Calculated properties

With r2SCAN+rVV10, we obtain for tetrakis(tert-butoxo)hafnium adsorbed on a full inhibitor layer of trimethoxy(propyl)silane (bound by Si(nPr)(OMe)3 + H* → SiC5H13O2* + CH4O; 2.8 per nm²), less one molecule per cell, on amorphous SiO2 with 4.1 OH per nm² (1.45 nm² cell) (remark: crowded by its periodic images; one patch of a glass that a learned potential made; the slab has a lower form) a shortest distance from the molecule's H to an inhibitor's O of 2.50 Å, a height of the precursor's Hf above the undisturbed layer's top heavy atom of 1.6 Å and a net Bader charge of the adsorbed molecule of 0.01 e.
With LAK on r2SCAN geometries, we obtain for an H atom (of a hydroxyl; nearest O at 0.965 and 2.81 Å; its O has Zn at 1.90 Å (which has 4 O), In at 2.42 Å (5 O)) at interstitial H (charge -1; as a hydroxyl; nearest metals Zn at 2.5 Å, In at 2.9 Å, Ga at 3.3 Å, Ga at 3.4 Å and Zn at 3.6 Å) in InGaZnO₄ in a low-density amorphous state at 4.75 g/cm³ (remark: such values missed their lab check, which had only other elements; a learned potential made the glass; it may ionize in a larger cell; metals trap two of the electrons, and in HSE06 such forms are almost never as stable as charge +1) a quadrupole coupling C_Q of ²H of 0.310 MHz and a field-gradient asymmetry η of 0.04.
With B2GP-PLYP-D3(BJ)//ωB97X-D3(BJ), we obtain for the gas-phase bond fission of (COF)₂ yielding OCFCO + F (parent molecule: oxalyl fluoride) (remark: not checked against measurements) a bond dissociation energy at 0 K of 4.85 eV.
With ωB97X-D3(BJ), we obtain for gaseous WF2(OH)⁺ (singlet, cation of: difluoro(hydroxo)tungsten) (remark: a ground state's spin is unsure) a zero-point energy of 0.466 eV, a lowest harmonic wavenumber of 126 cm-1 and a highest harmonic wavenumber of 3784 cm-1.
Calculations on a two-atom system of uncharged Si and Fe in free space (pair energy minus the sum of the isolated-atom energies, lowest state found) with scalar-relativistic ωB97M-V (remark: not checked against measurements) yield an interaction energy (1.1 Å apart) of 34.56 eV, an interaction energy (1.2 Å apart) of 21.61 eV, an interaction energy (1.3 Å apart) of 13.23 eV, an interaction energy (1.4 Å apart) of 7.833 eV, an interaction energy (1.5 Å apart) of 4.353 eV and an interaction energy (1.6 Å apart) of 1.854 eV.
With LAK + defect scattering theory, we obtain for interstitial Al in Ni5Al3 (space group Cmmm) (having pushed one Ni off its site, with the a axis shorter than b) (remark: not checked against measurements; less reliable, as a host atom has left its site; may depend on the cell's size) a residual resistivity in the dilute limit (averaged over directions) of 51.8 μΩ cm per at.%.
With transition-state theory on optB88-vdW//r2SCAN+rVV10, we obtain for the reaction [C2H3O2]* + RuCpEt(CO)2 → [C2H3O2]Ru(C5H5)Et(CO)* + CO (RuCpEt(CO)2 = dicarbonyl(cyclopentadienyl)(ethyl)ruthenium) at a full inhibitor layer of acetic acid (bound by AcOH + NH2* → C2H3O2* + NH3; 4.3 per nm²), less one molecule per cell, on a-Si₃N₄ with 4.3 NH₂/nm² and 4.3 NH/nm² (at a gas pressure of 10 Pa, in a 1.16 nm² simulation cell) (remark: not checked against measurements; an unconfirmed saddle; its edge-sharing tetrahedra may be unusually reactive; one patch of a glass that a learned potential made; the slab has a lower form; with estimated vibrations) a log10 of the rate constant of the reaction from the adsorbed state in s⁻¹ (250 °C) of -12.9.
Calculations on the second transition state in the aqueous cleavage of the Si-O bond of SiF3-OSiF3 (a cluster model of SiO2) by F⁻ (3 further explicit waters, etchant at 1 mol/L, associative path; at this point: Si-O forms) with B3LYP-D4/C-PCM yield a Si-O distance (bond to the leaving group) of 1.690 Å, a magnitude of the imaginary frequency of 84 cm-1, a Si-O distance (forming bond) of 3.116 Å and an angle between the forming bond and the bond to the leaving group of 73 degrees.
Calculations on substitutional Cl on the Si site at the coherent C54 TiSi₂(001)/O-terminated α-quartz SiO₂(0001) interface (most stable site, one solute atom per 0.59 nm², matched at 1:1 surface cells, rotated by 0.1°, SiO2 strained by -2.9% and -3.4%, with a the shortest axis and c the longest) with r2SCAN (remark: an idealized interface, with no sites tried inside the SiO2) yield a shortest Cl-Ti distance from the solute of 2.62 Å, a shortest Cl-Si distance from the solute of 2.95 Å, a shortest Cl-O distance from the solute of 3.11 Å, a Bader charge of the Cl solute of -0.73 e and a Voronoi volume of the Cl solute of 20.5 Å³.
With rev-vdW-DF2, we obtain for MoOBr₂ on Mo(110) with 8.9 preadsorbed C atoms per nm² (A = 1.12 nm²) (remark: this method missed its lab check on clean surfaces; the surface itself rearranges; the layer rearranges into a higher form than its reference, and a lower one may exist; an adsorbed state may be short-lived; the layer has a lower arrangement that the search missed; may include a further rebuilding of the surface) an adsorption energy (negative if bound) of -6.20 eV.
Calculations on an In atom (bonded to 5 O; 3.78 Å from the defect) at an O vacancy holding one H (charge +1; as H on metal; the missing O was bonded to 3 In and 1 Ga; nearest metals In at 2.2 Å, In at 2.3 Å, Zn at 2.8 Å, In at 2.8 Å and Ga at 3.3 Å) in a-In–Ga–Zn–O with cation ratio In:Ga:Zn = 4:1:1 with LAK on r2SCAN geometries (remark: such values missed their lab check, which had only other elements; a learned potential made the glass) yield a quadrupole coupling C_Q of ¹¹⁵In of -155 MHz.
Calculations on O vacancy in amorphous In–Ga–O with a cation ratio In:Ga of 3:1 with DD-PBE0 + transition-state theory with r2SCAN prefactors (remark: a learned potential made the glass; not checked against measurements) yield a standard deviation over samples of the activation energy of the defect's diffusivity (charge +2, 100 to 400 °C) of 0.21 eV.
With r2SCAN, we obtain for Si on As's site at the Ga core of the 90° Shockley partial in GaAs (space group F-43m) (Burgers vector 1/6⟨112⟩, line along ⟨110⟩, glide plane (111), core structure: glide set, with the double-period reconstruction, one defect per 16.0 Å of line) (remark: not checked against measurements; includes the potential of a charged line, which depends on the cell) a transition level above the bulk valence band (+1/-1, at the core) of 0.49 eV.
With r2SCAN+rVV10, we obtain for N₂H₄ on amorphous Al₂O₃ with 7.2 OH/nm² (molecularly adsorbed at 0.90 per nm²) (remark: one small patch, and a learned potential made the glass; the surface is metastable, as it has a lower form) a net Bader charge on the adsorbate of 0.03 e and a vacuum level shift on adsorption of -0.71 eV.
Calculations on a two-atom system of uncharged K and As in free space (lowest electronic state found, positive when As carries the partial positive charge) with scalar-relativistic r2SCAN yield a dipole moment (0.5 Å apart) of -0.96 D, a dipole moment (0.6 Å apart) of -1.72 D, a dipole moment (0.7 Å apart) of -1.86 D, a dipole moment (0.8 Å apart) of -3.36 D, a dipole moment (0.9 Å apart) of -4.35 D and a dipole moment (1 Å apart) of -4.53 D.
Calculations on an M-phase (P21/c) Hf₀.₅Zr₀.₅O₂ (011) film with 8 layers of metal ions and vacuum on both sides (layer-by-layer Hf/Zr alternation, 1 O per surface exchanged for F (2 F per O) in a 38 Å² cell) with r2SCAN+rVV10 (remark: not checked against measurements) yield a spacing between cation layers 1 and 2 (counted from the face with the higher vacuum level) of 1.427 Å, a spacing between cation layers 2 and 3 (counted from the face with the higher vacuum level) of 2.203 Å, a spacing between cation layers 3 and 4 (counted from the face with the higher vacuum level) of 1.519 Å, a spacing between cation layers 4 and 5 (counted from the face with the higher vacuum level) of 2.161 Å, a spacing between cation layers 5 and 6 (counted from the face with the higher vacuum level) of 1.520 Å and a spacing between cation layers 6 and 7 (counted from the face with the higher vacuum level) of 2.200 Å.
Calculations on Ga on N's site in wurtzite GaN (space group P63mc) (charge +2, spin 1, about C3v symmetry, nucleus: Ga with 3 N at 1.90 to 1.92 Å and 1 Ga at 2.37 Å, 2.37 Å from the atom with the most spin, mean of 3 alike) with r2SCAN on HSE06 geometries (remark: the isotropic part lacks core polarization; in a test radical the isotropic part was over 25% off the all-electron value) yield an isotropic ⁶⁹Ga hyperfine coupling a of 106 MHz and an axial ⁶⁹Ga hyperfine coupling b (A∥ = a + 2b) of 32.1 MHz.
With r2SCAN-D4/SMD//B3LYP-D4 with no outer waters, we obtain for the aqueous conversion of [Fe(C2O4)(H2O)4] (octahedral, quintet, ligand bound by 2 carboxyl O) to [Fe(C2O4)(H2O)3] (trigonal bipyramidal, quintet, ligand bound by 2 carboxyl O) (balanced by liquid water; ligand, in any protonation state: oxalate) (remark: not checked against measurements) a standard Gibbs energy change at 25 °C of 13.3 kJ/mol.
Calculations on AlCu₃ (space group No. 59) (Al-rich by 0.2 at.%, lattice parameter a smaller than b) with RPBE + transition-state theory with r2SCAN vibrations (remark: the same calculation in r2SCAN missed its lab check on diffusion in compounds; leaves out a mechanism that could be faster; a lower path may exist) yield a Arrhenius activation energy at 300 °C of the net-transport (not tracer) diffusivity of whole formula units (along b) of 1.51 eV, a log10 of the net-transport (not tracer) diffusivity of whole formula units in cm²/s at 100 °C (along b) of -23.3, a log10 of the net-transport (not tracer) diffusivity of whole formula units in cm²/s at 300 °C (along b) of -16.5 and a log10 of the net-transport (not tracer) diffusivity of whole formula units in cm²/s at 400 °C (along b) of -14.4.
With r2SCAN on r2SCAN+rVV10 geometries, we obtain for an O atom (in C8H13HfO; bonded to C and Hf, and to Hf of the surface) of the adsorbed product of the step O-H* + Hf(MeCp)2Me(OMe) → O-Hf(MeCp)Me(OMe)* + MeCpH on hydroxylated monoclinic HfO2(-111), with 2.3 terminal OH and 2.3 bridging OH per nm² (coverage 0.76 per nm²) (remark: the product may have lower forms) a Bader charge of O (ground state) of -1.24 e, a Bader charge of O (with the core hole, counting its charge) of -0.74 e and an adsorbate's gain of Bader electrons with the core hole (which overstates the charge transfer) of 0.22.
Calculations on the gas-phase dissociative electron attachment e⁻ + CuCl(NCMe) → CuCl⁻ + MeCN (NCMe: acetonitrile) with r2SCAN-D4//ωB97X-D3(BJ) (remark: not checked against measurements) yield a thermochemical threshold energy at 0 K of 0.53 eV.
Calculations on the CsCl-type NiAl Σ3 (111)[11̄0] symmetric tilt boundary with P replacing Ni (GB solute coverage = 1.76 atoms nm⁻²) with PBEsol (remark: not checked against measurements) yield a segregation energy from the same sort of site in bulk NiAl (negative if bound) (most stable site) of -1.34 eV.
Calculations on rutile TiO2 with 2 Sc for Ti and 1 O vacancy in 16 formula units (lowest arrangement found, stress-free, space group P1, the ideal rutile cell's axes a ≤ b) with PBEsol on r2SCAN+rVV10 geometries (remark: not checked against measurements; the rutile cell can't hold a distortion that may lower it) yield a mean Born effective charge of Ti along a of 5.72 e, a mean Born effective charge of Ti along b of 5.72 e, a mean Born effective charge of Ti along c of 6.91 e, a mean Born effective charge of Sc along a of 4.28 e, a mean Born effective charge of Sc along b of 4.27 e and a mean Born effective charge of Sc along c of 5.07 e.
With r2SCAN+rVV10, we obtain for free-standing monolayer h-BN with a Stone-Wales defect and one adsorbed Ru atom (relaxed adsorption geometry, approach from above) (remark: the atom heals the defect) a Bader charge of Ru of 0.23 e, a Hirshfeld moment of Ru of 1.85 μB, a net spin moment of 2 μB, a shortest Ru-B distance of 2.29 Å and a shortest Ru-N distance of 2.36 Å.
Calculations on SiCH₃(ads) + H(ads) → CH₄(ads) + Si(ads) on Si-terminated tetragonal WSi₂(112) with rev-vdW-DF2 yield a C-Si distance in the transition state (breaking bond) of 2.33 Å, a C-H distance in the transition state (forming bond) of 1.42 Å, a magnitude of the transition state's imaginary frequency (rigid slab) of 1387 cm-1, a net Bader charge on the adsorbate in the transition state of -0.07 e and a zero-point correction to the forward barrier of -0.10 eV.
With r2SCAN-D4//ωB97M-V, we obtain for the gas-phase reaction B(nPr)3 → BH(nPr)2 + propene (remark: the same calculation in ωB97M-V missed its lab check; the saddle lies below the separated products) an activation enthalpy at 298 K (one step) of 111.0 kJ/mol.
With r2SCAN+rVV10, we obtain for rutile-type TiO₂ with 1 Hf substituted for Ti per 8 formula units (coherently strained (110) film, biaxial ε_∥ = +2%, C2/m symmetry) (remark: not checked against measurements; for one orientation of the dopants; its symmetry isn't settled) a share of O in the valence band edge of 0.99 and a share of Ti in the conduction band edge of 0.95.
Calculations on the gas-phase reaction SbH2(NiPr2) → SbH2(NHiPr) + propene with transition-state theory on ωB97M-V//PBE0-D3(BJ) (remark: not checked against measurements) yield a log10 of the high-pressure rate constant in s⁻¹ (200 °C) of -16.2, a log10 of the high-pressure rate constant in s⁻¹ (300 °C) of -11.0 and a log10 of the high-pressure rate constant in s⁻¹ (400 °C) of -7.4.
Calculations on a substitutional yttrium impurity at the hafnium site in zircon-type hafnium silicate (charge -1, atom: O with 1 Si at 1.60 Å, 1 Hf at 2.17 Å and 1 Y at 2.22 Å, 2.2 Å from the defect) with r2SCAN ΔSCF (remark: such values missed their lab check) yield a core-level O 1s binding-energy shift (relative to the perfect crystal) of -0.66 eV, an initial-state part of the O 1s shift (relative to the perfect crystal) of -0.77 eV and a final-state (screening) part of the O 1s shift (relative to the perfect crystal) of 0.11 eV.
With r2SCAN+rVV10, we obtain for polar orthorhombic HfO₂ (space group 29) with cation-site Mg at 6.25% and compensating O vacancies on 3.12% of the O sublattice ((001) film, 0% biaxial strain, Hf₃₀Mg₂O₆₂ SQS cell, single domain, axis 1 = long axis, axis 3 ∥ P (fluorite reference)) (remark: not checked against measurements) a piezoelectric constant d33,f of a clamped film (along its normal) of -2.04 pm/V.
Calculations on polar orthorhombic ZrO₂ (space group 29) with cation-site Be at 3.12% and compensating O vacancies on 1.56% of the O sublattice (zero stress, single Zr₃₁BeO₆₃ SQS cell, homogeneous polarization switching with polar and spacer layers interchanged) with r2SCAN+rVV10 yield a mean travel of the anions relative to the cations of 0.498 Å and an effective charge of an anion over its travel of -2.02 e.
With CCSD(T)//PBE0-D3(BJ), we obtain for the gas-phase reaction ZnMe(OEt) → ZnMe + OEt (remark: not checked against measurements) a bond dissociation enthalpy at 298 K of 384.0 kJ/mol.